When the reaction O-Hf(C5H5)(NMe2)2* + O → O-HfO(C5H5)(NMe2)* + NMe2 (ligand's substitution by a radical; following O-H* + HfCp(NMe2)3 → O-Hf(C5H5)(NMe2)2* + HNMe2; the grafted Hf is bonded to one O of the surface) on α-cristobalite SiO2(101) surface with 4.9 single silanol groups/nm² (periodic cell with a 1.63 nm² cross section) is calculated with RPBE//r2SCAN+rVV10 (remark: not checked against measurements), the final-state energy with the by-product desorbed, referenced to the isolated reactants is -2.96 eV.